Computed values

Crystal  Method  Remark  φ_Bn [eV]  φ_Bp [eV]
PdSb2 on Si(110)  r2SCAN with HSE06 band edges  this method failed its lab check  0.73  0.39